First-principles data

[DFT-HSE06] a-Al20.7Si18.4O46.9N14 (remark: a learned potential made the glass): theoretical gap with tail states = 4.481 eV
[DFT-HSE06] a-Si30.6Al4.2O60.6N4.6 (remark: a learned potential made the glass): theoretical gap with tail states = 5.504 eV
[DFT-HSE06] a-Si28.7Al2.7Ti2.4O66.2 (remark: a learned potential made the glass): theoretical gap with tail states = 4.823 eV
[DFT-HSE06] amorphous Si47Y41Al12 oxynitride with 37% N (remark: a learned potential made the glass): theoretical gap with tail states = 4.360 eV